Computed values

crystal	symmetry	case	functional	remark	result
InB3NP3	Pm, No. 6	at 6 GPa	GFN1-xTB (tight binding)	-	density of states within about 0.2 eV of the Fermi level 0.183 states/eV per atom
Zr3ReAl3Si2	P-62m	-	DFT (r2SCAN)	-	density of states within about 0.2 eV of the Fermi level 0.508 states/eV per atom
In4Rh3	R-3m, No. 166	-	SCAN	-	density of states within about 0.2 eV of the Fermi level 0.480 states/eV per atom
NbSnS3Se	P3m1	on the lattice of NbPtS3Se	DFT (r2SCAN)	-	density of states within about 0.2 eV of the Fermi level 0.344 states/eV per atom
ReMo2WS8	-	2D slab	DFT (r2SCAN)	-	density of states within about 0.2 eV of the Fermi level 0.271 states/eV per atom
GaCo4Fe3	P4/mmm, No. 123	-	DFT (PBEsol)	-	density of states within about 0.2 eV of the Fermi level 0.611 states/eV per atom; spin polarisation near the Fermi level -41.01 %; largest spin moment on one atom 2.720 μB
Ti6CoS2	P-62m	+3.6% shear strain between [0001] and [1-100]	DFT (PBEsol)	-	density of states within about 0.2 eV of the Fermi level 0.679 states/eV per atom; energy relative to the unstrained cell 5.633 meV/atom; shear stress 3.574 GPa
PbMgBa6O2	Fm-3m, No. 225	+2% biaxial strain in the (001) plane	r²SCAN+rVV10	-	density of states within about 0.2 eV of the Fermi level 0.865 states/eV per atom; energy relative to the unstrained cell 4.185 meV/atom; mean in-plane stress, positive in tension 0.965 GPa
Ni3CeB2	P6/mmm, No. 191	-	SOGGA	-	density of states within about 0.2 eV of the Fermi level 1.356 states/eV per atom
PtRu8	I4/mmm	-	DFT (PBEsol)	-	density of states within about 0.2 eV of the Fermi level 1.038 states/eV per atom; shear modulus (Hill average) 209.9 GPa; Young's modulus (Hill average) 521.2 GPa; elastic constant C11 642.5 GPa; elastic constant C12 130.1 GPa; elastic constant C13 235.1 GPa
epsilon-InAu3	-	+0.75% biaxial strain in the (001) plane	vdW-DF-cx	-	density of states within about 0.2 eV of the Fermi level 0.313 states/eV per atom
B2 NiTi	Pm-3m	at 8 GPa	hybrid DFT (HSE06)	-	density of states within about 0.2 eV of the Fermi level 0.686 states/eV per atom; mean Fermi velocity 5.860 10⁵ m/s
ZnAgZr	P-62m, No. 189	-	hybrid DFT (HSE06)	-	density of states within about 0.2 eV of the Fermi level 0.606 states/eV per atom
MoHf3N3	R3m, No. 160	at 6 GPa	v2-sregTM	-	density of states within about 0.2 eV of the Fermi level 0.716 states/eV per atom
Pt2TiS5Se	P3m1, No. 156	-	rev-vdW-DF2	-	density of states within about 0.2 eV of the Fermi level 0.150 states/eV per atom
PtRh6	C2/m, No. 12	-0.8% uniaxial strain along [010]	DFT (r2SCAN)	-	density of states within about 0.2 eV of the Fermi level 1.341 states/eV per atom; energy relative to the unstrained cell 0.839 meV/atom; uniaxial stress, positive in tension -2.459 GPa
CoIr2W	Amm2, No. 38	-	DFT (r2SCAN)	-	density of states within about 0.2 eV of the Fermi level 0.447 states/eV per atom; spin polarisation near the Fermi level 18.44 %; shear modulus (Hill average) 174.2 GPa; Young's modulus (Hill average) 443.4 GPa; largest spin moment on one atom 1.494 μB; Poisson's ratio (Hill average) 0.272
MoZr2Ge2	P4/mbm, No. 127	-	rMS-RPBEl	-	density of states within about 0.2 eV of the Fermi level 0.323 states/eV per atom
Mo3V3Si2	R32, No. 155	+5.4% shear strain between [1-100] and [0001]	hybrid DFT (HSE06)	-	density of states within about 0.2 eV of the Fermi level 0.280 states/eV per atom; energy relative to the unstrained cell 18.52 meV/atom; shear stress 8.138 GPa
Hf6ZnBi2	P-62m	-	AM05	-	density of states within about 0.2 eV of the Fermi level 0.438 states/eV per atom
cerium(III) nitride	Fm-3m, No. 225	-0.5% biaxial strain in the (111) plane	DFT (LDA)	-	density of states within about 0.2 eV of the Fermi level 1.360 states/eV per atom; mean Fermi velocity 2.109 10⁵ m/s
iron monosulfide	P-6m2, No. 187	on the lattice of TiS	DFT (PBEsol)	-	density of states within about 0.2 eV of the Fermi level 0.829 states/eV per atom; mean Fermi velocity 3.524 10⁵ m/s; spin polarisation near the Fermi level -15.46 %; shear modulus (Hill average) 40.66 GPa; Young's modulus (Hill average) 100.5 GPa; elastic constant C11 133.7 GPa
Nb2Se3	P2_1/m, No. 11	+3.6% biaxial strain in the (100) plane	optB88-vdW	-	density of states within about 0.2 eV of the Fermi level 0.547 states/eV per atom
Al2MoTi3	P-3m1, No. 164	-	DFT (LDA)	doubtful: the average over energy may be far from the value at the Fermi level itself, and can even change the other way	density of states within about 0.2 eV of the Fermi level 0.481 states/eV per atom